Calculated properties

Crystal  Symmetry  Case  Functional  Remark  Computed smallest direct gap [eV]  measured
4H-ZnS  P6_3mc, no. 186  -  PBE0@PBE  -  4.217  band gap = 3.85 eV (4H)
Sb2SeTe2  -  2D slab, uniaxial strain εxx = +1%, x ∥ shortest lattice vector  DFT (LDA)  -  0.800  -
Cd3Ga2SnO8  Cm, no. 8  +1% (100) biaxial strain  PBE+D3(BJ)  -  0.384  -
1T-SnSe2  P-3m1, no. 164  -  GW (G0W0@PBE)  -  1.318  smallest direct gap = 1.62 eV (CdI2 type (C6), direct transition, optical absorption)
ordered CdSe0.375Te0.625  Pm, no. 6  Pm-ordered, unlike-pair fraction 33%  DFT-r2SCAN  -  0.722  -
Na2WO4  Cmcm, no. 63  -  B3LYP  -  6.464  -
AlGaF6  R-3  -  HSE06@PBE  -  8.090  -
SnSi4Ge5  I-4m2  -2.4% biaxial strain in the (001) plane  DFT-HSE06  doubtful: the step to a band edge, which was taken from another method's bands, may not hold here  0.908  -